compound  system  method  remark  result
α-AlF3(01-12) at the hexacoordinated surface site  reaction Al* + 3 F* + 3 H2(g) → Al vacancy + AlH3(g) + 3 HF(g) at a top Al atom (originally bonded to 6 F), 1.92 nm² cell  ωB97M-V//r²SCAN+rVV10  r2SCAN+rVV10 missed its lab check on which materials etch  overall reaction energy per atom removed 10.57 eV
amorphous In-Ga-O with In:Ga = 1:5  Ga atom (bonded to 4 O at 1.84 to 1.87 Å), defect-free, quenched sample 4  r2SCAN  such values missed their lab check; a learned potential made the glass  quadrupole coupling C_Q of ⁷¹Ga -20.7 MHz; field-gradient asymmetry η 0.89
Ti(OMe)4 adsorbed on bare monoclinic HfO2(-111)  coverage 0.76 per nm², intact  ωB97M-V//r²SCAN+rVV10  not checked against measurements; counts from the monomer, though the vapour can be largely dimers  adsorption energy (negative if bound) -4.01 eV
amorphous In-Ga-Zn oxide (In:Ga:Zn = 3:1:1)  In atom (bonded to 5 O; to 6 O without the defect; 2.62 Å from the defect) at an O vacancy holding one H (charge +1; as H on metal; the missing O was bonded to 4 In; nearest metals In at 2.1 Å, In at 2.2 Å, In at 2.6 Å, In at 2.6 Å and In at 3.7 Å)  LAK on r²SCAN geometries  such values missed their lab check, which had only other elements; a learned potential made the glass  quadrupole coupling C_Q of ¹¹⁵In -197 MHz
a-InGaZnO (In:Ga:Zn = 2:3:1)  O atom (neighbours Ga at 1.83 Å (which has 4 O), Ga at 1.86 Å (4 O), Ga at 1.92 Å (5 O)), defect-free, quenched sample 8, 1 eV broadening, energy scale calibrated to ZnO's measured peak  r²SCAN with a full core hole  not checked against measurements; a learned potential made the glass  peak cross-section of the O K-edge absorption (1st of 2 peaks) 1.24 Mb; peak cross-section of the O K-edge absorption (2nd of 2 peaks) 0.51 Mb
Al(CH3)3/NiAl(100) (Al-terminated)  -  rev-vdW-DF2  this method missed its lab check; some starts fell apart, so it may be short-lived  adsorption energy (negative if bound) -1.49 eV; formation energy (against Al(s), CH4(g) and H2(g)) 0.52 eV
short-circuited metal-insulator-metal stack (metal: Pt(111), insulator: wurtzite Al0.67Sc0.33N(0001))  8 cation planes thick, ordered alloy with zigzag chains of the rarer cation, fcc Pt strained to fit the film, single domain, with 1/3 O added for each outermost cation at its top interface, polarized away from the top interface, at the interface that the polarization points toward  r²SCAN+rVV10  not checked against measurements; an interface reacted  distance from the film's outermost cations to the electrode's first plane 2.41 Å; buckling of the electrode's first plane 0.10 Å; Bader charge of the nearer half of the electrode -5.38 e/nm²; mean Bader charge of the film's outermost N -2.18 e; greatest height of the film's N beyond its outermost cations -0.47 Å
atomic F adsorbed on Si-terminated IrSi(011) (axes b < a < c) precovered with 10.2 F per nm²  1.57 nm² cell  rev-vdW-DF2  the surface itself rearranges; the layer rearranges into a lower form than its reference; an adsorbed state may be short-lived; the layer has a lower arrangement that the search missed; the search may have missed a lower arrangement of the layer; may include a further rebuilding of the surface  shortest bond from adsorbate F to surface Si 1.60 Å
single Mo interstitial in bond-switching amorphous SiO2 of ordinary density  charge 0, mean over cells' lowest sites  PBEsol on r²SCAN geometries  not checked against measurements; the glass is a bond-switching model  solution energy (against bulk Mo) 5.59 eV; solution energy (against a free Mo atom) -1.52 eV
a shorted capacitor of polar (Pca21) ZrO2 (001) between Mo(110) electrodes  8 cation planes thick, bcc Mo strained to fit the film, abrupt single-domain model, polarization counted from cubic fluorite, with 1/2 O removed for each outermost cation at its top interface, at the top electrode  PBEsol with a finer k-mesh on r²SCAN+rVV10 geometries  the same calculation in r2SCAN+rVV10 missed its lab check; includes any change in the interface's bonding  change in the electron barrier on polarization switching (pointing away from the electrode minus toward it) 0.26 eV
solid Cu(C8H23Si3)(C11H20N2) (C8H23Si3 has SMILES CC[Si-]([Si](C)(C)C)[Si](C)(C)C, C11H20N2 has SMILES CC(C)(C)n1[c-][n+](C(C)(C)C)cc1)  molecular crystal, space group P-1, 2 formula units per primitive cell  rev-vdW-DF2  this method missed its lab check on differences between like compounds; this functional's sublimation energies depend on the pseudopotentials  static sublimation energy (no vibrations) 153.1 kJ/mol; sublimation enthalpy at 298 K 149.0 kJ/mol; energy to separate the crystal into unrelaxed molecules 161.2 kJ/mol; energy change of a free molecule on relaxing from its shape in the crystal -8.1 kJ/mol
a-InGaZnO (In:Ga:Zn = 1:3:2)  O atom (bonded to 1 In and 2 Ga; 3.61 Å from the defect) at interstitial H (charge +1; as a hydroxyl; nearest metals Zn at 2.2 Å, Zn at 2.4 Å, In at 2.6 Å, Zn at 2.6 Å and Ga at 2.9 Å)  LAK on r²SCAN geometries  such values missed their lab check; a learned potential made the glass  quadrupole coupling C_Q of ¹⁷O 5.30 MHz
TiSi2O6 in non-crystalline form  one triplet O2 molecule, at one cell's bottleneck, in a ring of 1 Ti, 7 Si and 8 O atoms, centred 1.69 Å from the nearest atom of the undisturbed glass, closest contact O to O 2.51 Å  PBE0-D3(BJ) on r²SCAN+rVV10 geometries  not checked against measurements; a learned potential made the glass; the search can miss sites where the gas takes an electron or reacts  barrier to permeation (highest point of the easiest path through the glass, relative to the free gas) 0.83 eV; barrier to diffusion (highest point of the easiest path through the glass, relative to the lowest site) 0.96 eV
a vacancy of B beside O on N's site in free-standing monolayer h-BN  -  rev-vdW-DF2  an unsure charge correction; such values missed their lab check  transition level above valence band (-1/-2) 5.45 eV; transition level relative to the vacuum level (-1/-2) -0.52 eV
Al2SiO5 in non-crystalline form  reaction Si-O + H2 → Si-H + H-O of one molecule with one Si-O bond, at one 1.61 Å bond picked for a low product, with the attacked Si bonded to 4 O, and the leaving O to 1 Si and 1 Al at an angle of 113° to the bond  PBE0-D3(BJ) on r²SCAN+rVV10 geometries  a learned potential made the glass; the highest of 2 saddles  calculated gap of the cell at Γ (at the transition state) 6.66 eV
α-cristobalite SiO2(101) with 4.9 single silanols per nm²  etch step (*CH2)Si(CH3)3 + HF(g) → *CH3 + SiF(CH3)3(g) (HF breaking the last Si-C back bond), 1.63 nm² cell  r²SCAN+rVV10  -  zero-point correction to the activation barrier (from the adsorbed state) -0.03 eV; zero-point correction to the transition-state energy (relative to the separated reactants) 0.07 eV; zero-point correction to the adsorption energy before reaction 0.1 eV; zero-point correction to the reaction energy (from the separated reactants to the separated products) 0.06 eV